First-principles data

## La3Al2I2 (No. 2), neutral Al_I (next to 5 La), 28-site supercell, all Δμ = 0 relative to the elemental phases
r2SCAN results
formation enthalpy: 4.04 eV

## A15 Fe, neutral Vac_Fe (12-fold site), 32-site supercell, all Δμ = 0 relative to the elemental phases
SevenNet-l3i5 (machine-learned potential) results
formation enthalpy: 1.60 eV

## CaLa2Si2 (P4/mbm), neutral Si vacancy, 30-atom cell, from the pure elements
HSE06 results
remark: doubtful: it includes the strain energy of another functional's geometry
formation enthalpy: 2.40 eV

## TiAl6 (C2/m), neutral Al vacancy (next to 12 Al), 56-atom cell, Ti-rich
vdW-DF-C09 results
remark: doubtful: it includes the strain energy of another functional's geometry
formation enthalpy: 0.69 eV

## MoSi2C3 (No. 186), neutral Vac_C (next to 4 Si), 48-site supercell, all Δμ = 0 relative to the elemental phases
r2SCAN results
formation enthalpy: 2.45 eV

## Ta5AlSi2 (No. 140), neutral H_i, 32-site supercell, all Δμ = 0 relative to the elemental phases
HSE06 results
remark: doubtful: it includes the strain energy of another functional's geometry
formation enthalpy: -0.48 eV

## Ti2Ir2Sn (No. 127), neutral Vac_Ir, 30-site supercell, all Δμ = 0 relative to the elemental phases
r2SCAN+SOC results
remark: doubtful: it includes the strain energy of another functional's geometry
formation enthalpy: 2.38 eV

## Cs3KS2 (No. 115), neutral Cs_K, 24-site supercell, all Δμ = 0 relative to the elemental phases
PET-OMat-S (machine-learned potential) results
formation enthalpy: -0.04 eV

## Ir7Pt (No. 225), neutral Pt_Ir (next to 10 Ir and 2 Pt), supercell of 32 atoms, under platinum-rich conditions
OFR2 results
remark: doubtful: it includes the strain energy of another functional's geometry
formation enthalpy: 0.10 eV

## Ba2Ti2O5 (P4/mmm), neutral Ba vacancy (8-fold site), 36-atom cell, from the pure elements
PET-MAD-S 1.6 (machine-learned potential) results
formation enthalpy: 3.29 eV

## Co2Ni3Cu (No. 164), neutral Vac_Ni, 36-site supercell, all Δμ = 0 relative to the elemental phases
PBEsol results
formation enthalpy: 1.69 eV

## Cs2CuAuCl2Br4 (I4/mmm), neutral Br vacancy, 30-atom cell, from the pure elements
HSE06 results
remark: doubtful: it includes the strain energy of another functional's geometry
formation enthalpy: 0.75 eV

## Pt12Pd3Ga (No. 123), neutral Vac_Pd (site 2 of 2), 32-site supercell, all Δμ = 0 relative to the elemental phases
PET-MAD-S 1.6 (machine-learned potential) results
formation enthalpy: 0.85 eV

## ScGe (No. 62), neutral Ge_i, supercell of 32 atoms, under scandium-rich conditions
HSE06 results
remark: doubtful: it includes the strain energy of another functional's geometry
formation enthalpy: 5.20 eV

## Sr2MgS3 (No. 164), neutral Vac_Sr, 24-site supercell, all Δμ = 0 relative to the elemental phases
r2SCAN+rVV10 results
formation enthalpy: 7.94 eV

## Bi2Sb4Se4Te5 (No. 1), neutral Vac_Sb (site 2 of 4), 30-site supercell, all Δμ = 0 relative to the elemental phases
rVV10 results
formation enthalpy: 1.65 eV

## B4P3As (No. 156), neutral P_B (site 1 of 4), 32-site supercell, all Δμ = 0 relative to the elemental phases
HSE06 results
remark: doubtful: it includes the strain energy of another functional's geometry
formation enthalpy: 3.73 eV

## Mg2Cd2S3Te (Cmmm), neutral S vacancy (next to 4 Cd and 2 Mg), 32-atom cell, from the pure elements
r2SCAN-L results
remark: doubtful: it includes the strain energy of another functional's geometry
formation enthalpy: 2.75 eV

## TiMo7 (P4/mmm), neutral Mo-on-Ti antisite, 32-atom cell, Ti-rich
r2SCAN results
formation enthalpy: 0.65 eV

## Cs2TiSb2 (No. 72), neutral Cs_i, 30-site supercell, all Δμ = 0 relative to the elemental phases
PBEsol results
formation enthalpy: 0.12 eV

## YFe3Ni2 (No. 191), neutral Vac_Y, 36-site supercell, all Δμ = 0 relative to the elemental phases
r2SCAN results
formation enthalpy: 4.34 eV

## Sn2Si9C (No. 156), neutral Vac_Si (site 1 of 9), 36-site supercell, all Δμ = 0 relative to the elemental phases
OFR2 results
remark: doubtful: it includes the strain energy of another functional's geometry
formation enthalpy: 1.10 eV

## Hf2NbAg (No. 123), neutral Vac_Hf, 32-site supercell, all Δμ = 0 relative to the elemental phases
r2SCAN+D3(BJ)-ATM+SOC results
remark: doubtful: it includes the strain energy of another functional's geometry
formation enthalpy: 2.81 eV

## SrMg2ScAu4 (No. 166), neutral Mg_Sc, 32-site supercell, all Δμ = 0 relative to the elemental phases
r2SCAN results
formation enthalpy: 0.72 eV

## Sr2Pd3Ge (R-3m), neutral Pd-on-Ge antisite, 24-atom cell, from the pure elements
LDA results
remark: doubtful: it includes the strain energy of another functional's geometry
formation enthalpy: 0.18 eV

## Cu14ZnIn (No. 123), neutral Vac_Cu (site 4 of 5), 32-site supercell, all Δμ = 0 relative to the elemental phases
r2SCAN-L results
remark: doubtful: it includes the strain energy of another functional's geometry
formation enthalpy: 1.06 eV

## ZrIr5P (No. 123), neutral Vac_P, 28-site supercell, all Δμ = 0 relative to the elemental phases
r2SCAN results
formation enthalpy: 5.10 eV

## ZnGa2SnN4 (No. 82), neutral O_i, 40-site supercell, all Δμ = 0 relative to the elemental phases
SevenNet-0 (machine-learned potential) results
formation enthalpy: 1.28 eV

## Ti9InAl2 (P4/mmm), neutral Al vacancy, 24-atom cell, from the pure elements
MS-B86bl results
remark: doubtful: it includes the strain energy of another functional's geometry
formation enthalpy: 3.68 eV

## MgTi2Pt2 (No. 127), neutral C_i, 30-site supercell, all Δμ = 0 relative to the elemental phases
r2SCAN results
formation enthalpy: 0.06 eV

## Hf4C2SiGe (P-6m2), neutral Hf vacancy (site 2 of 2), 32-atom cell, from the pure elements
PET-MAD-S 1.6 (machine-learned potential) results
formation enthalpy: 4.06 eV

## NbMoN2 (No. 187), neutral Vac_Nb, 36-site supercell, all Δμ = 0 relative to the elemental phases
PBEsol results
formation enthalpy: 1.37 eV